DFT results

1. SrAg2Au (space group Cmcm): DFT (r2SCAN) K0 64 GPa
2. FrNiVF6 (space group Imma, no. 74): r²SCAN+U abs(m_spin) on Ni (SOC) 1.74 μ_B, abs(m_spin) on V (SOC) 1.52 μ_B
3. Sr2ScAu4Ga3 (space group P-4m2, no. 115): DFT (r2SCAN) formation energy from the elements -0.67 eV per atom
4. La3NiC4 (space group C2/m): DFT (r2SCAN) shear elastic modulus 28.1 GPa, Young's modulus 76.3 GPa, Poisson's ratio 0.36, mass density 6.29 g/cc, modulus of hydrostatic compression 88.5 GPa, universal elastic anisotropy index 6.2